DFT results

Calculations on the reactant complex of the gas-phase ligand exchange PtH(MeCp)(CH3)2 + AlH3 → PtH2(MeCp)(CH3) + AlH2(CH3) (singlet spin state) with ωB97M-V//ωB97X-D3(BJ) (remark: not checked against measurements) yield a H − H(separated reactants) at 298 K of -58.2 kJ/mol.

Calculations on an O atom (of a hydroxyl; neighbours Zn at 1.91 Å (which has 4 O), Zn at 1.96 Å (4 O); H at 0.984 Å; 0.98 Å from the defect) at interstitial H (charge +1; as a hydroxyl; nearest metals Zn at 2.3 Å, Zn at 2.4 Å, Ga at 2.5 Å, Zn at 2.8 Å and Zn at 3.0 Å) in a-GaZnO (Ga:Zn = 1:2) (smeared by 1 eV, energy axis anchored to the peak position measured for ZnO) with r2SCAN with a full core hole (remark: such values missed their lab check; a learned potential made the glass) yield a X-ray absorption onset E<sub>onset</sub> at the O K edge (0.25 Mb criterion) of 533.35 eV, a normalized first moment of the O K-edge XAS spectrum over 528–548 eV of 539.51 eV, a photon energy of the 1st of 2 absorption maxima at the oxygen K edge of 538.2 eV and a position of the 2nd of 2 oxygen K-edge absorption peaks of 545.0 eV.

Calculations on vacancy-mediated migration of iron in Co1 Si2 (Fm-3m) (substituting for Co, as a complex with a vacant Co site) with r2SCAN (remark: not checked against measurements) yield a solute–vacancy binding energy (positive = attractive) of 0.09 eV.

With r2SCAN+rVV10, we obtain for AlN (wurtzite), Zn content 25% and Mo content 8.33% of cation sites (zero external stress, single Al<sub>32</sub>Zn<sub>12</sub>Mo<sub>4</sub>N<sub>48</sub> SQS cell, concerted ferroelectric switching via layered hexagonal geometry) (remark: not checked against measurements; an electronic state is unsure; a structure has almost no gap, so the k-mesh may be too coarse; a structure wasn't relaxed in its final electronic state) a switching barrier E<sub>b</sub> of 198.4 meV per formula unit and an E<sub>reversed</sub> − E<sub>initial</sub> (dopants fixed in place) of 20.7 meV per formula unit.

Calculations on a surface O atom (bonded to Al, and to Si of the adsorbate; level with the adsorbate-free surface's top heavy atom) beside intact adsorbed SiH2Cl2 on AlN(0001), with OH on three in four of the top Al atoms and H2O on the rest (coverage 1.00 per nm²) with HSE06 ΔSCF on r2SCAN+rVV10 geometries (remark: its lab check passed, but had no case like this; the slab has an unscreened polarization field; the surface is metastable, as it has a lower form; the slab's own field lowers the top's lines by roughly 0.55 eV against the substrate's; at best metastable, as a reacted form is lower; a bond of the surface opens) yield an E<sub>B</sub>(O 1s) (adsorbate-free surface E<sub>vac</sub> = 0, calibrated to one experimental line) of 535.43 eV.

With DD-PBE0 + transition-state theory with r2SCAN prefactors, we obtain for a-Ga-Zn-O (Ga:Zn = 1:1) containing an H_i defect (162-atom supercell, sample 8) (remark: a learned potential made the glass; the activation energy is too high, to judge by measurements) a log10 of the Arrhenius prefactor of the diffusivity in cm²/s for charge +1 between 100 and 400 °C of -1.6.

Calculations on an interstitial Y in phosphosilicate glass, one P to every eight Si (total charge +1, sample mean over the set of cells) with r2SCAN (remark: the glass is a bond-switching model; charge or spin leaves the guest in some cells) yield an atoms-in-molecules charge of Y at the migration TS of 2.27 e, a M<sub>tot</sub> (migration transition state) of 0.0 Bohr magnetons, a NN distance of Y (migration transition state, TS) of 2.04 Å and a host strain energy at the saddle point of the hop of 9.11 eV.

Calculations on a nearest-neighbor Ca<sub>Ga</sub>–Fe<sub>Ga</sub> pair in Ga1 N1 (minimum-energy configuration at every charge state) with HSE06 (remark: not checked against measurements) yield a relaxation volume ΔV<sub>rel</sub> of the +1 charge state, Fermi energy at the valence band edge of 11.4 Å^3, a relaxation volume in charge state +1 with the Fermi level at the conduction band minimum of 17.5 Å^3, a strain derivative of the defect formation energy, dE_f/dε, for biaxial tension in the (001) plane, q = +1, E<sub>F</sub> at the VBM of -297 meV/%, a dE_f/dε for uniaxial stress ∥ [100] (ε > 0 in tension, q = +1, E<sub>F</sub> = E<sub>VBM</sub>, min. over orientations) of -108 meV/% and a maximum strain derivative of the defect formation energy over orientations, uniaxial tension along [100], charge state +1, Fermi level at the VBM of -97 meV/%.

Calculations on the aqueous cleavage of the Si-Cl bond of SiH(SiH3)2-Cl (a cluster model of silicon after a halogen's etch) by HF2⁻ (3 further explicit waters, etchant at 1 mol/L, associative path) with ωB97M-V/C-PCM//B3LYP-D4 (remark: this method missed its lab check; no saddle was found, so a constrained structure stands in for it) yield a Gibbs energy at 25 °C of the second transition state, where the silicon–chlorine bond breaks, referenced to infinitely separated reactants of -14.9 kJ/mol.

Calculations on a surface Ta atom (bonded to 3 N, and to Cl and Mo of the adsorbate; level with the adsorbate-free surface's top heavy atom) beside reacted MoCl5 (split into Cl2Mo (on Ta) and 3 × Cl (on Ta)) on bare θ-TaN(0001), ending in Ta (surface concentration Γ = 1.12 nm⁻²) with RPBE ΔSCF on r2SCAN+rVV10 geometries (remark: its lab check passed, but had no case like this; the surface is metastable, as it has a lower form; its calibration, in a metal, may not carry over; other products may be lower) yield a binding energy of the Ta 4f7/2 photoemission line (zero at the Fermi level, calibrated using one measured line) of 22.53 eV.

With rev-vdW-DF2, we obtain for ZnEt2 adsorbed on bare ZrN(100) (coverage 0.73 per nm², intact) a shortest Zn-N bond length between adsorbate and surface of 2.06 Å.

With rev-vdW-DF2, we obtain for CH<sub>3</sub>CCHC(CH<sub>3</sub>)O on η2-CuAl(001), Al/Cu termination, axes chosen so that b < c < a (remark: this method missed its lab check) a formation energy referenced to gas-phase CH<sub>4</sub>, H<sub>2</sub>O and H<sub>2</sub> of 3.67 eV.

Calculations on MoO2F2 adsorbed on Mo(110) precovered with 10.7 Si per nm² (1.12 nm² cell) with optB88-vdW//rev-vdW-DF2 (remark: the same calculation in rev-vdW-DF2 missed its lab check on clean surfaces; the surface itself rearranges; an adsorbed state may be short-lived; it may split as it lands) yield a shift in adsorption energy vs. the clean surface (positive if weaker) of 1.81 eV.

With HSE06, we obtain for P<sub>O</sub> in O1 Zn1 (total magnetic moment 1 μB for q = +6 and 0 μB for q = +5) (remark: it has rearranged away from the named sites; the same atoms are lower as another defect; an unsure charge correction; such values missed their lab check) a relaxation energy in charge state +6, from the equilibrium geometry of charge state +5 of 1.15 eV and a relaxation energy in charge state +5, from the equilibrium geometry of charge state +6 of 0.98 eV.

With r2SCAN, we obtain for interstitial H atom in the vicinity of the a-ZrO<sub>2</sub>/a-Al<sub>2</sub>O<sub>3</sub> interface (4.7 Å from interface 2 in a-Al<sub>2</sub>O<sub>3</sub>, bonded to 1 O for q = +1 and to 2 Al for q = -1) (remark: one site in one model; one charge is only metastable; its depth differs with its charge; the same calculation in HSE06 missed its lab check) a (+1/0) charge transition level above the VBM of amorphous ZrO<sub>2</sub> of 4.54 eV.

With rev-vdW-DF2, we obtain for a 5-atom Bi cluster on β-Si3N4(10-10) with 4.5 NH2 and 4.5 NH per nm² (lowest form found, unreacted with the surface) (remark: the same calculation in r2SCAN+rVV10 missed its lab check) an energy gain per atom on clustering of isolated adatoms (positive if clustering is favourable) of 1.93 eV, a dissociation energy for loss of one atom as an isolated adatom of 1.30 eV, an E<sub>b</sub> = (E<sub>slab</sub> + n E<sub>atom</sub> − E<sub>cluster</sub>/slab)/n of 2.26 eV and a dissociation energy into adsorbed 3-atom and 2-atom clusters of 1.35 eV.